{"formula": "the gas-phase reaction B(NMe2)(OiPr)2 → B(NMe2)(OiPr) + OiPr", "xc": "ωB97M-V//PBE0-D3(BJ)", "remark": "not checked against measurements", "bond dissociation enthalpy at 298 K [kJ/mol]": 542.1, "Gibbs energy of reaction at 298 K and 1 bar [kJ/mol]": 479, "Gibbs energy of reaction at 500 K and 1 bar [kJ/mol]": 433, "Gibbs energy of reaction at 700 K and 1 bar [kJ/mol]": 388}